We ran r2SCAN meta-GGA on Ce on Ti's site in cubic SrTiO3 in Pm-3m and found that its shortest Ce–O bond length, q = 0 is 2.13 Å and its off-center distance of the Ce dopant, charge state 0 is 0.00 Å.

We ran optB88-vdW//rev-vdW-DF2 on breakdown of CHCHCCHC already adsorbed on rhodium (100) into CHCCHC* and CH* (remark: not checked against measurements) and found that its ΔE_rxn (species adsorbed separately) is -0.46 eV.

We ran HSE06 hybrid DFT on a Hf atom (bonded to 5 O at 2.00 to 2.13 Å and 1 F at 2.35 Å; bonded to the added F; 3.3 Å into the amorphous HfO2 from the interface) at an O vacancy with added F (charge +1; 2.3 Å into the amorphous HfO2 from the interface) in a stack of a-HfO2 on a-In2O3 (remark: one small model of the interface) and found that its ground-state Hf partial charge from intrinsic atomic orbitals is 1.58 e.

When an O atom (in ClOW; bonded to W, and to W of the surface) of reacted WOCl4 (split into ClOW (on W) and 3 × Cl (on W)) on clean (110) surface of tungsten (adsorbate coverage of 0.88 per nm²) is calculated with RPBE ΔSCF on r²SCAN+rVV10 geometries (remark: not checked against measurements; other products may be lower), the O 1s binding energy shift relative to O bonded to W in gas-phase WOCl4 (work function of the adsorbate-free surface added) is -3.88 eV.

When a Ge atom (bonded to 1 Si at 2.41 Å and 2 Ge at 2.46 to 2.53 Å; 2.0 Å from the defect's centre; 4.8 Å into the Si0.5Ge0.5 from the interface) at a Ge vacancy (charge -1; spin moment 1 μB; 3.5 Å into the Si0.5Ge0.5 from the interface) in a stack of pseudomorphic Si0.5Ge0.5 on Si(001) is calculated with PBEsol ΔSCF on HSE06 geometries (remark: atoms' shifts narrowly missed their lab check; one small model of the interface), the initial-state part of the defect-induced Ge 2p BE shift (same atom, with vs. without the defect) is -0.50 eV and the final-state contribution to the Ge 2p core-level shift relative to the same atom without the defect is -0.19 eV.

When InMe3 adsorbed on GaN(0001), with three F for every four top Ga atoms (coverage 0.95 per nm², reacted: split into InC2H6 (on F and Ga) and CH3 (on Ga), 1 In-C bond opened) is calculated with r²SCAN+rVV10 (remark: the slab has an unscreened polarization field), the shortest C-Ga bond length between adsorbate and surface is 1.94 Å and the shortest In-F bond length between adsorbate and surface is 2.17 Å.

We ran DD-RSH-CAM on Nb on Ga's site in zinc-blende GaP in F-43m and found that its shortest Nb–P bond length, q = -1 is 2.42 Å and its off-center distance of the Nb dopant, charge state -1 is 0.11 Å.

When an O atom (bonded to 2 In, 1 Ga and 1 Zn; 2.92 Å from the defect) at an O vacancy (charge 0; the missing O was bonded to 2 In and 2 Zn; nearest metals In at 1.5 Å, Zn at 1.8 Å, Zn at 2.2 Å, Ga at 3.0 Å and In at 3.1 Å) in amorphous multicomponent oxide with In, Ga and Zn cations in a mole ratio of 1:1:4 is calculated with r2SCAN meta-GGA (remark: not checked against measurements; a learned potential made the glass; with the core hole its sign may differ), the initial-state O 1s core-level binding energy shift relative to the O average in the defect-free film is 0.24 eV and the O 1s binding energy shift in the initial-state approximation, relative to the same atom without the defect is 0.23 eV.

We ran r²SCAN+rVV10//rev-vdW-DF2 on the reaction Ti(CH3CH(CH3)O)* → TiO* + CH3CHCH3* on N/Ti-terminated TiN(100) (remark: the same calculation in rev-vdW-DF2 missed its lab check) and found that its activation barrier relative to the adsorbed reactant is 0.98 eV.

When a nearest-neighbor N_i–Vac_Ti pair in titanium monosilicide (TiSi) in Pnma, No. 62 is calculated with r2SCAN meta-GGA, the relaxation volume in a 192-site supercell is -1.6 Å³, the shortest defect–Si distance is 1.90 Å, the separation between the N defect and the vacancy center is 1.62 Å and the QTAIM charge of the N defect atom is -2.00 e.

When interstitial-type O defect near the interface of an orthorhombic Hf0.5Zr0.5O2(100) layer on non-crystalline SiO2 (4.8 Å into the amorphous SiO2 from interface 1, bonded to 2 Si at charge 0, bonded to 2 Si at charge -2, Fermi level at the VBM of orthorhombic Hf0.5Zr0.5O2, against O2 molecules) is calculated with HISS (remark: one site in one model; the defect moves or rebonds away from this site; its depth differs with its charge; not checked against measurements), the defect formation energy E_f for q = -1 is 5.95 eV and the defect formation energy E_f for q = -2 is 9.68 eV.

When N_O in zircon-type ZrSiO4 (spin-polarized, total moment 1 μB at charge state +4 and 2 μB at charge state +3) is calculated with HSE06 hybrid DFT (remark: it has rearranged away from the named sites; the same atoms are lower as another defect; one charge is never the lowest (negative U); from an extrapolated curve; such values missed their lab check), the Franck–Condon shift dFC in charge state +4, from the geometry of charge state +3 is 4.13 eV.

We ran HSE06 (relaxed in HSE06) on O_i in a-In-Ga-O (In:Ga = 3:1) (at a site where it relaxes in charge state 0 to a peroxide ion, with O–In bonds of 2.09 and 2.23 Å on one O and 2.20 and 2.22 Å on the other) (remark: a learned potential made the glass; not checked against measurements, and a related check on crystals missed; one site in one model) and found that its effective correlation energy U is -0.98 eV.

We ran PBEsol ΔSCF on HSE06 geometries on an O atom (bonded to 4 Hf at 2.06 to 2.26 Å; 2.6 Å from the defect's centre; 2.4 Å into the monoclinic HfO2 from the interface) at an O vacancy (charge -2; 3.5 Å into the monoclinic HfO2 from the interface) in a stack of monoclinic HfO2(001) film on an amorphous SiO2 substrate (remark: atoms' shifts narrowly missed their lab check; one small model of the interface) and found that its O 1s BE shift vs. the same atom without the defect is -0.25 eV, its initial-state part of the defect-induced O 1s BE shift (same atom, with vs. without the defect) is -0.14 eV and its final-state contribution to the O 1s core-level shift relative to the same atom without the defect is -0.11 eV.

We ran r²SCAN+rVV10//rev-vdW-DF2 on AlH(CH3)2(ad) → Al(CH3)2(ad) + H(ad) on Al/Sc-terminated Al3Sc(111) precovered with 5.2 × 10¹⁴ I atoms/cm² (supercell area of 1.16 nm²) (remark: the same calculation in rev-vdW-DF2 missed its lab check on clean surfaces' barriers; an adsorbed state may be short-lived) and found that its activation barrier relative to the adsorbed reactant is 0.07 eV.

We ran RPBE on r²SCAN+rVV10 geometries on a shorted capacitor of polar (Pca21) Hf0.5Zr0.5O2 (001) between Mo(110) electrodes (8 cation planes thick, ordered alloy, bcc Mo strained to fit the film, abrupt single-domain model, polarization counted from cubic fluorite, polarized from bottom to top, with one added O atom between cation planes 2 and 3 from the bottom, one per 79 Å², neutral cell) (remark: not checked against measurements) and found that its formation energy of the added O, relative to O2 at 0 K, uncorrected is 1.74 eV.

When the IrAl(110) slab with one Nb atom substituted at the Ir site 4.4 Å below its Al/Ir-terminated surface is calculated with rev-vdW-DF2, the Nb z-coordinate relative to the top atoms of the clean slab (positive towards vacuum) is -4.31 Å, the off-site displacement of Nb is 0.12 Å, the nearest Nb–Al separation is 2.69 Å, the nearest Nb–Ir separation is 2.90 Å, the Bader charge of the niobium atom is 0.24 e and the largest shift in a host atom's position is 0.18 Å.

We ran r2SCAN meta-GGA on a single interstitial B atom in a-Ru80P20 (inserted into the largest voids, then relaxed, average over sites) (remark: a learned potential made the glass) and found that its Bader effective charge of B at its stable site, positive for electron loss is -0.07 e, its volume of the Bader basin of B at its resting site is 6.8 Å³, its magnetic moment of B at rest is 0 μB and its minimum interatomic distance to B at its resting site is 2.10 Å.

When the reaction Ga-O + HCl → Ga-Cl + H-O of one molecule with one Ga-O bond in vitreous InGaZnO4 (site: 1.87 Å Ga–O bond (typical), attacked Ga CN 5 (O), leaving O with 1 Ga, 2 Zn and 1 In neighbours at 103°, 106° and 131° to the bond) is calculated with r²SCAN+rVV10 (remark: a learned potential made the glass; other bonds change too; the molecule falls apart with no barrier; the attacked bond doesn't fully break), the zero-point energy correction to the reaction energy (relative to the free gas and the empty glass) is 0.17 eV.

We ran TASK on r²SCAN geometries on O-doped AlAs (F-43m, 3.4×10²⁰ cm⁻³, 1.56% of As sites substituted) (non-SOC calculation, ordered array of charge-neutral dopants, undoped r2SCAN cell parameters, dopant point group 3m) (remark: not checked against measurements) and found that its doping-induced valence band edge shift (aligned at the host cores) is -0.009 eV, its unfolded spectral weight of the valence band maximum is 94 %, its O share of the VB edge is 0.2 %, its Ev(minority spin) − Ev(majority spin) is 0.006 eV, its energy shift of the bottom of the conduction band on doping, with the cores of the host atoms lined up is 0.036 eV and its CBM spectral weight is 84 %.

We ran RPBE on a single Au adatom at a square-microfacet (A-type) step on the Ru(0001) surface and found that its total-energy difference, adatom at the base of the step minus adatom on the terrace is -0.597 eV.

When a Ge dangling bond (backed by three Si) with added F near the interface of SiO2 on relaxed Si0.75Ge0.25(001) (distance from interface 2 into the Si0.75Ge0.25: 0.6 Å) is calculated with r2SCAN meta-GGA (remark: one site in one model; the site was built around H, so may be tight; a lower structure may be missing; not checked against measurements), the passivation reaction energy relative to F2 molecules, with the Fermi level at Si0.75Ge0.25 midgap (negative if exothermic) is -3.81 eV and the reaction energy for defect + HF → passivated defect + 1/2 H2 (negative if exothermic), Fermi level at midgap of Si0.75Ge0.25 is -0.99 eV.

We ran optB86b-vdW on r²SCAN geometries on vacancy-mediated migration of indium in Al3Ru2 in I4/mmm, No. 139 (substitutional on the Al site, paired with an Al vacancy, chemical potentials limited by the elemental phases or spontaneous vacancy formation, competing compounds neglected) (remark: the same calculation in r2SCAN missed its lab check; an upper bound; diffusion in real samples may be far faster) and found that its activation energy for diffusion including vacancy formation in the ruthenium-rich limit is 2.93 eV and its activation energy for diffusion including vacancy formation in the aluminum-rich limit is 4.04 eV.

We ran r²SCAN on HSE06 geometries on a nearest-neighbor Ge_La–O_i pair in hexagonal lanthana (charge 0, spin 1/2, about C1 symmetry, nucleus: La with 8 O at 2.39 to 2.82 Å, 2.82 Å from the atom with the most spin, mean of 2 alike) (remark: this charge is never the stable one; the isotropic part lacks core polarization) and found that its ¹³⁹La Fermi contact hyperfine coupling is -19.3 MHz and its lanthanum-139 axial hyperfine parameter b (with A∥ = a + 2b) is -1.48 MHz.